compound & case & method & remark & result \\
\hline
NO on amorphous HfO$_{2}$ (6.7 F per nm²) & molecular adsorbate, areal density 0.84 nm⁻² & r2SCAN+rVV10 & not checked against measurements; one small patch, and a learned potential made the glass; the surface is metastable, as it has a lower form & E$_{ad}$ (negative values indicate attraction to the surface) -0.56 eV \\
Al(N(CH3)2)2(CH3) adsorbed on Al-terminated Al3Ti(110) precovered with 8.6 C per nm² & 1.4 nm² cell & rev-vdW-DF2 & this method missed its lab check on clean surfaces; the surface itself rearranges; the layer rearranges into a lower form than its reference; the layer has a lower arrangement that the search missed; may include a further rebuilding of the surface & adsorption energy, with more negative values meaning stronger binding -4.34 eV; E$_{ads}$ − E$_{ads}$(clean surface), positive if weaker -1.73 eV \\
H$_{2}$ adsorbate on a tetragonal WSi$_{2}$(112) slab with Si termination and a pre-existing Si adlayer of 14.5 atoms/nm² & in-plane cell area 1.24 nm² & r2SCAN+rVV10//rev-vdW-DF2 & the same calculation in rev-vdW-DF2 missed its lab check on clean surfaces; the surface itself rearranges; the layer rearranges into a lower form than its reference; an adsorbed state may be short-lived; the search may have missed a lower arrangement of the layer & adsorption energy, with more negative values meaning stronger binding -0.27 eV; E$_{ads}$ − E$_{ads}$(clean surface), positive if weaker -0.22 eV \\
AlCl3 adsorbed on Al-terminated γ-TiAl(110) precovered with 3.7 CH3CH(CH3)O per nm² & in-plane cell area 1.37 nm² & RPBE//rev-vdW-DF2 & the same calculation in rev-vdW-DF2 missed its lab check on clean surfaces; the layer rearranges into a higher form than its reference, and a lower one may exist; an adsorbed state may be short-lived; the search may have missed a lower arrangement of the layer & adsorption energy, with more negative values meaning stronger binding 0.31 eV; E$_{ads}$ − E$_{ads}$(clean surface), positive if weaker 1.53 eV \\
Ru(Me-amd)2(CO)2 adsorbed on Ru(0001) precovered with 5.7 CO per nm² & 1.59 nm² cell, Me-amd: N,N'-dimethylacetamidinate & r2SCAN+rVV10//rev-vdW-DF2 & the same calculation in rev-vdW-DF2 missed its lab check on clean surfaces & adsorption energy, with more negative values meaning stronger binding -5.27 eV; E$_{ads}$ − E$_{ads}$(clean surface), positive if weaker 0.26 eV \\
C$_{2}$H$_{6}$ on anatase TiO$_{2}$(101) with a fluorinated surface of 5.2 terminal F and 5.2 bridging F per nm² & molecular adsorbate, areal density 0.86 nm⁻² & r2SCAN+rVV10 & not checked against measurements & E$_{ad}$ (negative values indicate attraction to the surface) -0.22 eV \\
MoBr$_{4}$ adsorbed on the silicon-terminated (112) face of tetragonal MoSi$_{2}$ already covered with 6.5 bromine atoms per square nanometer & in-plane cell area 1.24 nm² & r2SCAN+rVV10//rev-vdW-DF2 & the same calculation in rev-vdW-DF2 missed its lab check on clean surfaces; the surface itself rearranges; the layer has a lower arrangement that the search missed & adsorption energy, with more negative values meaning stronger binding -0.54 eV \\
CH3 adsorbed on Al-terminated RuAl(100) precovered with 13.0 F per nm² & 1.07 nm² cell & RPBE//rev-vdW-DF2 & the same calculation in rev-vdW-DF2 missed its lab check on clean surfaces; the surface itself rearranges; the layer rearranges into a higher form than its reference, and a lower one may exist & adsorption energy, with more negative values meaning stronger binding -0.56 eV; E$_{ads}$ − E$_{ads}$(clean surface), positive if weaker 1.48 eV \\
SiMe3(NMe2) adsorbed on hydroxylated monoclinic ZrO2(001), with 7.5 bridging OH per nm² & coverage 0.93 per nm², intact & r2SCAN+rVV10 & not checked against measurements & E$_{ad}$ (negative values indicate attraction to the surface) -0.95 eV \\
SiH$_{3}$(NiPr$_{2}$) adsorbed on germanium (100)-(2×1) with one OH and one H on every dimer, the OH groups lined up on the same side of the row & molecular adsorbate, areal density 0.78 nm⁻² & ωB97M-V//r2SCAN+rVV10 & not checked against measurements; at best metastable, as a reacted form is lower in r2SCAN+rVV10 & E$_{ad}$ (negative values indicate attraction to the surface) -0.78 eV \\
H$_{2}$(ads) on Ir(211) precovered with cyclopentadienyl (Cp) groups at 2.2 per nm² & in-plane cell area 1.82 nm² & RPBE//rev-vdW-DF2 & the same calculation in rev-vdW-DF2 missed its lab check on clean surfaces; it may split as it lands & adsorption energy, with more negative values meaning stronger binding 0.01 eV \\
NF$_{3}$ adsorbed on single-layer WSe$_{2}$ without a substrate & molecular adsorbate, areal density 0.66 nm⁻² & RPBE-D3//r2SCAN+rVV10 & not checked against measurements & E$_{ad}$ (negative values indicate attraction to the surface) -0.12 eV \\
acetylacetone (enol) adsorbed on fluorinated bixbyite In2O3(111), with 10.1 F per nm² & molecular adsorbate, areal density 0.56 nm⁻² & ωB97M-V//r2SCAN+rVV10 & not checked against measurements; one of several forms of this termination & E$_{ad}$ (negative values indicate attraction to the surface) -1.48 eV \\
(CH3)3SiN(CH3)2 adsorbed on bare Ni(100) & molecular adsorbate, areal density 1.04 nm⁻² & rev-vdW-DF2 & the same calculation in r2SCAN+rVV10 missed its lab check & E$_{ad}$ (negative values indicate attraction to the surface) -1.13 eV \\
C2H2 adsorbed on Al/Ir-terminated IrAl(110) precovered with 15.6 Al per nm² & 1.02 nm² cell & optB88-vdW//rev-vdW-DF2 & the same calculation in rev-vdW-DF2 missed its lab check on clean surfaces & adsorption energy, with more negative values meaning stronger binding -2.15 eV; E$_{ads}$ − E$_{ads}$(clean surface), positive if weaker 0.45 eV \\
atomic N adsorbed on zinc-blende ZnS(110), with one H2S for each top Zn, a third of them split into SH and H & areal density of adsorbates: 0.82 nm⁻² & ωB97M-V//r2SCAN+rVV10 & not checked against measurements; the surface is metastable, as it has a lower form; at best metastable, as a reacted form is lower in r2SCAN+rVV10 & E$_{ad}$ (negative values indicate attraction to the surface) -1.99 eV; E(adsorbate/surface) − E(surface) − ½E(N$_{2}$) 3.01 eV \\
BF$_{3}$ on the α-cristobalite SiO$_{2}$(101) facet with 4.9 F atoms per nm² & molecular adsorbate, areal density 0.61 nm⁻² & r2SCAN+rVV10 & not checked against measurements & E$_{ad}$ (negative values indicate attraction to the surface) -0.30 eV \\
EtOH adsorbed on bare Re(0001) & coverage 0.95 per nm², intact & vdW-DF2 & the same calculation in r2SCAN+rVV10 missed its lab check & E$_{ad}$ (negative values indicate attraction to the surface) -0.60 eV \\
CH$_{3}$-precovered (5.2 nm⁻²), Si-terminated NiSi$_{2}$(111) with adsorbed NiCl$_{2}$ & in-plane cell area 1.15 nm² & r2SCAN+rVV10//rev-vdW-DF2 & the same calculation in rev-vdW-DF2 missed its lab check on clean surfaces; an adsorbed state may be short-lived; it may split as it lands & adsorption energy, with more negative values meaning stronger binding -2.63 eV; E$_{ads}$ − E$_{ads}$(clean surface), positive if weaker 0.14 eV \\
AlH(CH$_{3}$)$_{2}$(ads) on (Al,Co)-terminated CoAl(110) with CO(ads) already present at 6.6 nm⁻² & in-plane cell area 0.91 nm² & RPBE//rev-vdW-DF2 & the same calculation in rev-vdW-DF2 missed its lab check on clean surfaces & adsorption energy, with more negative values meaning stronger binding -0.67 eV \\
SiMe3Cl adsorbed on fluorinated bixbyite Y2O3(111), with 9.3 F per nm² & molecular adsorbate, areal density 0.52 nm⁻² & rev-vdW-DF2//r2SCAN+rVV10 & not checked against measurements; one of several forms of this termination; at best metastable, as a reacted form is lower in r2SCAN+rVV10 & E$_{ad}$ (negative values indicate attraction to the surface) -0.51 eV \\
TDMAZ on clean Cu(100) & molecular adsorbate, areal density 0.99 nm⁻² & r2SCAN+rVV10 & this method missed its lab check & E$_{ad}$ (negative values indicate attraction to the surface) -2.41 eV \\
AsH3 adsorbed on bare GaN(10-10) & coverage 1.01 per nm², intact & rev-vdW-DF2//r2SCAN+rVV10 & not checked against measurements & E$_{ad}$ (negative values indicate attraction to the surface) -0.74 eV \\
(CH3)2NNH2 adsorbed on Mo(110) precovered with 1.1 PhMe per nm² & in-plane cell area 1.75 nm² & optB88-vdW//rev-vdW-DF2 & the same calculation in rev-vdW-DF2 missed its lab check on clean surfaces & adsorption energy, with more negative values meaning stronger binding -1.57 eV \\